Calculations on ZrTi2MoZn2 (Cmmm) with SevenNet-0 (machine-learned potential) yield a volume of 16.7 Å³ per atom.
With MACE-MPA-0 (machine-learned potential), we obtain for Ga12Te5SeS4 (P2/m) a volume of 23.1 Å³ per atom.
With SevenNet-0 (machine-learned potential), we obtain for MoWCr2N4 (P-6m2) a volume of 9.4 Å³ per atom.
Calculations on TaCo (P21/m) with GGA-PBEsol yield a volume of 13.9 Å³ per atom.